Computed values

r2SCAN gives an O atom (bonded to 1 Ga and 3 Zn; 3.35 Å from the defect) at interstitial H (charge -1; as a hydroxyl; nearest metals Ga at 2.4 Å, Ga at 2.5 Å, Ga at 2.7 Å, In at 2.8 Å and Ga at 2.9 Å) in InGaZnO4 (amorphous) (remark: such values missed their lab check; a learned potential made the glass; it may ionize in a larger cell; metals trap two of the electrons, and in HSE06 such forms are almost never as stable as charge +1) a NQCC C_Q for ¹⁷O of -3.27 MHz and a η (EFG) of 0.40.